Compound & Space group & Case & Functional & Remark & Result \\
\hline
Ir_5 cluster on α-cristobalite SiO$_2$(101) (4.9 NH$_2$/nm²) & - & unreacted with the surface & rev-vdW-DF2 & the same calculation in r2SCAN+rVV10 missed its lab check; may include a change of the surface itself; rests on an intact structure that is metastable against reacting with the surface; the surface is metastable, as it has a lower form & energy of the heaped or upright form less the flat-lying form -0.25 eV \\
Si & - & point defect Mo$_{\mathrm{i}}$, in its lowest form at each charge & HSE06 & - & lowest eigenvalue of the elastic dipole tensor in charge state +1, with the Fermi level at the VBM (positive for lattice expansion) 3.0 eV; P$_2$ (principal elastic dipole components ordered P$_1$ ≤ P$_2$ ≤ P$_3$, positive = expansive), q = +1, E$_F$ = E$_{VBM}$ 3.0 eV; P$_1$ in the +1 charge state for E$_F$ = E$_v$ (elastic dipole principal values ordered P$_1$ ≥ P$_2$ ≥ P$_3$, positive for dilatation of the crystal) 3.3 eV \\
gas-phase reaction RuH2(PF3)4 → RuH2(PF3)3 + PF3 & - & - & PBE0-D3(BJ) & the same calculation in ωB97M-V missed its lab check & reaction enthalpy Δ$_r$H at T = 298 K 189.7 kJ mol⁻¹; reaction entropy at 298 K and 1 bar 176 J/(mol K) \\
yttrium-doped zinc blende Al$_{0.83}$Sc$_{0.17}$N, 4.17 at.% on the cation sublattice & - & stress-free, one quasi-random Al38Sc8Y2N48 cell & HSE06 on r2SCAN+rVV10 geometries & not checked against measurements & valence band offset relative to the wurtzite phase (anion-aligned) 0.02 eV; conduction-band offset relative to the wurtzite phase, aligned at the anions -0.95 eV \\
the reaction C2H2* → CHC* + H* on Si-terminated NiSi2(111) & - & - & harmonic transition-state theory on r2SCAN+rVV10//rev-vdW-DF2 & the same calculation in rev-vdW-DF2 missed its lab check on barriers & log10 of the rate constant of the forward reaction in s⁻¹ at 200 °C -2.5; log10 of the rate constant of the forward reaction in s⁻¹ at 300 °C 0.4; log10 of the rate constant of the forward reaction in s⁻¹ at 400 °C 2.4; log₁₀(k_−1/s⁻¹), reverse step, per site with θ = 1 for each reacting adsorbate, T = 300 °C 6.6; log10 of the reaction probability per gas-surface collision at 300 °C 0.0 \\
the reaction AlH3F* → AlH3* + F* on Ru(0001) & - & - & RPBE//rev-vdW-DF2 & - & barrier height from the adsorbed reactant to the transition state 2.16 eV \\
bond scission of adsorbed SiCl$_3$CH$_3$ that gives SiCl$_2$CH$_3$* and Cl* on iridium (111) & - & - & RPBE//rev-vdW-DF2 & - & transition-state energy referenced to the vapour-phase reactant 1.29 eV \\
InGaZnO$_4$ (amorphous, low density, 5.53 g/cm³) & - & O atom (bonded to 1 In, 1 Ga and 1 Zn at 1.86 to 2.08 Å), defect-free, quenched sample 6 & r2SCAN & such values missed their lab check; a learned potential made the glass & C_Q(¹⁷O) 4.93 MHz; quadrupolar asymmetry parameter η$_Q$ 0.35 \\
reaction Rh(hfac)(CO)2(g) + 5/4 N2H4(g) → Rh(s) + CF3CHO(g) + 2 HCN(g) + 3 CO(g) + 1/4 N2(g) + 3 HF(g) & - & hfac: hexafluoroacetylacetonate & optB88-vdW//rev-vdW-DF2 & this method missed its lab check, putting depositions too far uphill & reaction energy (electronic) 3.22 eV; reaction free energy ΔG(T = 200 °C, p$_i$ = 1 bar for each gas) -2.63 eV; reaction free energy ΔG(T = 300 °C, p$_i$ = 1 bar for each gas) -3.72 eV; reaction free energy ΔG(T = 400 °C, p$_i$ = 1 bar for each gas) -4.81 eV \\
Hf (single atom) / free-standing pristine 1L 1T-HfS$_2$ & - & - & HSE06+rVV10 on r2SCAN+rVV10 geometries & the same calculation in r2SCAN+rVV10 missed its lab check; may not be converged & binding energy at the most stable site, relative to the free atom (positive = bound) 4.67 eV; saddle-point energy for permeation relative to the free atom -2.02 eV \\
the gas-phase dissociative electron attachment e⁻ + MoSCl3 → MoSCl2 + Cl⁻ & - & - & r2SCAN-D4//ωB97X-D3(BJ) & not checked against measurements & minimum energy thermochemically required for the reaction at 0 K 0.02 eV \\
ZnSe & F-43m & Li on Zn's site at the coherent twin boundary on (111), a rotation twin, charge -1 & r2SCAN & - & QTAIM charge of Li in the site adjacent to the fault plane 0.87 e; distance between lithium and its closest atom, for Li on the site nearest the fault plane 2.476 Å; net atomic charge of Li from Bader analysis, far from the fault 0.87 e; d$_{NN}$(Li) far from the fault 2.472 Å \\
clean Co(0001) & - & F atom (in F4S; bonded to S; F-S 1.62 Å) of reacted SF6 (split into F4S (on Co) and 2 × F (on Co)), coverage 1.19 per nm² & r2SCAN on r2SCAN+rVV10 geometries & other products may be lower & ground-state q$_{Bader}$(F) -0.66 e; Bader charge on core-ionised F, counting the hole's positive charge 0.02 e; increase in the adsorbate's Bader electron population with the core hole (an overestimate of the charge transfer) 0.74 \\
Cu2O(100) with 5.6 bridging OH per nm² (a model of copper's native oxide) & - & reaction Mo(cht)(CO)3 → C10H7MoO3* + H* (by C-H scission; Mo(cht)(CO)3 = tricarbonyl(cycloheptatriene)molybdenum), 1.43 nm² cell, gas at 10 Pa & transition-state theory on HSE06-D3(BJ)//r2SCAN+rVV10 & r2SCAN+rVV10 missed its lab check on sticking probabilities; a by-product's leaving isn't counted; the product can fall back, so it assumes a further step that takes 1 s; with estimated vibrations & log10 of the site-normalised net rate (s⁻¹) at 150 °C, parallel reactions not considered -18.4; log10 of the site-normalised net rate (s⁻¹) at 250 °C, parallel reactions not considered -17.8; log10 of the site-normalised net rate (s⁻¹) at 350 °C, parallel reactions not considered -17.4; log10 of the site-normalised net rate (s⁻¹) at 450 °C, parallel reactions not considered -17.1 \\
unsupported (-111) nanosheet comprising 5 cationic layers of m-Hf$_{0.5}$Zr$_{0.5}$O$_2$ (P21/c) & - & Hf and Zr in alternate planes, with 4 × (O replaced by NH) on each face per 44 Å² cell & LDA on r2SCAN+rVV10 geometries & not checked against measurements & γ$_{surf}$ (mean of both faces, relative to the crystal and free NH3 and H2O at 0 K) 2.86 J/m²; total energy referenced to the monoclinic (P21/c) bulk crystal and isolated NH$_3$ and H$_2$O at T = 0 K 784.5 meV per cation; substitution energy relative to the clean slab, per O replaced by NH, with NH$_3$ as reactant and H$_2$O as by-product (negative if exothermic) 1.041 eV \\
initially bare wurtzite ZnO(10-10) after substituting 2 Br for each of 6.0 O per nm² & - & 1.34 nm² cell & r2SCAN+rVV10 & - & number of severed backbonds in the slab cell 0.0 \\
an N dangling bond (backed by two Ga and one Al) near the interface of Si3N4 on the polar faces of Al0.25Ga0.75N & - & 0.9 Å into the Al0.25Ga0.75N from interface 2, the N face, (000-1), of Al0.25Ga0.75N against Si3N4, total charge 0, reaction: N• + H2 → N-H + H & HSE06 & one path at one site in one model; the released atom ends up bonded, not free; an end point may not be fully relaxed; more than one step, with one saddle converged; not checked against measurements & forward energy barrier 0.25 eV \\
polar orthorhombic (Pca21) Hf0.5Zr0.5O2 with Mg on 3.12% of the cation sites and compensating vacancies on 1.56% of the O sites & - & (001) film at -1% biaxial strain, one quasi-random Zr16Hf15MgO63 cell & r2SCAN+rVV10 & - & calculated density 8.117 g/cm^3; effective frequency of the polar phonons 315 1/cm \\
monoclinic HfO$_2$ & P2$_1$/c & C$_{\mathrm{O}}$-C$_{\mathrm{O}}$, charge +2, on the O site with 3 Hf at 2.04 to 2.14 Å & r2SCAN & such values missed their lab check, which had only other elements; the frozen core may make Hf's shifts 10 to 20% too large & initial-state Hf 4f core-level shift ΔE$_B$ with respect to the perfect crystal for the atom at 2.3 Å from the defect centre 0.62 eV; initial-state Hf 4f core-level shift ΔE$_B$ with respect to the perfect crystal for the atom at 2.8 Å from the defect centre 0.47 eV; initial-state Hf 4f core-level shift ΔE$_B$ with respect to the perfect crystal for the atom at 2.9 Å from the defect centre 0.74 eV; initial-state Hf 4f core-level shift ΔE$_B$ with respect to the perfect crystal for the atom at 3.0 Å from the defect centre 0.50 eV; initial-state Hf 4f core-level shift ΔE$_B$ with respect to the perfect crystal for the atom at 3.3 Å from the defect centre 0.66 eV \\
alpha-Al$_2$O$_3$ & R-3c & V$_{\mathrm{O}}$-V$_{\mathrm{O}}$, charge -1, spin 1/2, about Ci symmetry, nucleus: O with 4 Al at 1.84 to 1.97 Å, 3.04 Å from the atom with the most spin, mean of 2 alike & r2SCAN on HSE06 geometries & in a test radical the isotropic part was over 25% off the all-electron value & isotropic hyperfine parameter a for ¹⁷O -21.1 MHz; oxygen-17 anisotropic hyperfine constant b, defined by A∥ = a + 2b -1.73 MHz \\
gas-phase reaction MoH6 → MoH5 + H & - & - & a collision-limit estimate on r2SCAN-D4//PBE0-D3(BJ) & not checked against measurements & maximum possible log10 k∞ at 200 °C, k∞ in s⁻¹ -10.5; maximum possible log10 k∞ at 300 °C, k∞ in s⁻¹ -5.6; maximum possible log10 k∞ at 400 °C, k∞ in s⁻¹ -2.2 \\
SiOCN (amorphous, 11 at% H, model formula Si$_{40}$O$_{40}$N$_{18}$C$_{10}$H$_{14}$) & - & one NO molecule, at one cell's bottleneck, centred 1.88 Å from the nearest atom of the undisturbed glass, closest contact N to H 2.02 Å & PBE0-D3(BJ) on r2SCAN+rVV10 geometries & not checked against measurements; the glass is a bond-switching model; the search can miss sites where the gas takes an electron or reacts; the gas only turns or shifts at the saddle & bottleneck energy of the easiest permeation path through the glass, relative to the permeant in vacuum 0.08 eV; activation energy for diffusion, from the most stable site to the top of the easiest path through the glass 0.39 eV \\
polar Pca2₁ phase of Hf$_{0.5}$Zr$_{0.5}$O$_2$ with 6.25 cat.% Y and compensating vacancies on 1.56% of O sites & - & (111) film at -2% biaxial strain, one quasi-random Hf15Zr15Y2O63 cell & r2SCAN+rVV10 & - & effective number of nearest neighbors of Y 6.4; d$_{mean}$(Y), bond length 2.242 Å; effective number of nearest neighbors of Hf 6.7; d$_{mean}$(Hf), bond length 2.117 Å; effective number of nearest neighbors of Zr 6.6; d$_{mean}$(Zr), bond length 2.129 Å \\
lone Ru ad-atom on Ag(110) & - & - & RPBE & the same calculation in r2SCAN+rVV10 missed its lab check on barriers; the adatom is metastable, as it's lower once it enters or rearranges the surface & activation energy for adatom hopping along the easiest direction 0.390 eV; adatom migration barrier for hopping in the second most favorable direction 1.426 eV; surface exchange barrier 0.248 eV \\